Computed values

When monoclinic AgCdBi (space group C2/m) is calculated with PBEsol (remark: without LO-TO splitting), the maximum zone-center phonon frequency (no LO-TO splitting) is 141 1/cm.
We ran HSE06 on Ti2TaMo3 (space group P4mm) (remark: without LO-TO splitting) and found that its maximum zone-center phonon frequency (no LO-TO splitting) is 281 1/cm.
When tetragonal Ta8Ir (space group I4/mmm) is calculated with PBEsol (remark: without LO-TO splitting), the maximum zone-center phonon frequency (no LO-TO splitting) is 176 1/cm.
We ran HSE06+D3 on trigonal HfPtSSe3 (space group P3m1) (remark: without LO-TO splitting) and found that its maximum zone-center phonon frequency (no LO-TO splitting) is 313 1/cm.
We ran HSE06 on cubic ScNbRuFe (space group F-43m) (remark: without LO-TO splitting) and found that its maximum zone-center phonon frequency (no LO-TO splitting) is 293 1/cm.
When tetragonal Ca2TeF2 (space group I4/mmm) is calculated with PET-MAD-S 1.6 (machine-learned potential) (remark: without LO-TO splitting), the maximum zone-center phonon frequency (no LO-TO splitting) is 326 1/cm.
When GaAl2BSb4 (space group Amm2) is calculated with PET-OMAD-S (machine-learned potential) (remark: without LO-TO splitting), the maximum zone-center phonon frequency (no LO-TO splitting) is 474 1/cm.
When tetragonal Mn2InGe (space group P4/mmm) is calculated with PBEsol (remark: without LO-TO splitting), the maximum zone-center phonon frequency (no LO-TO splitting) is 232 1/cm.
When orthorhombic RuNiGaMg (space group Pmmm) is calculated with PBEsol (remark: without LO-TO splitting), the maximum zone-center phonon frequency (no LO-TO splitting) is 379 1/cm.
When tetragonal LaPdGe2Sn (space group I4mm) is calculated with PBEsol (remark: without LO-TO splitting), the maximum zone-center phonon frequency (no LO-TO splitting) is 232 1/cm.
We ran PET-OMAD-S (machine-learned potential) on Al3N2P (space group I-4m2) (on the lattice of Ga3N2P) (remark: without LO-TO splitting) and found that its maximum zone-center phonon frequency (no LO-TO splitting) is 605 1/cm.
When cubic Nb6RhGa (space group Pm-3) is calculated with PBEsol (remark: without LO-TO splitting), the maximum zone-center phonon frequency (no LO-TO splitting) is 244 1/cm.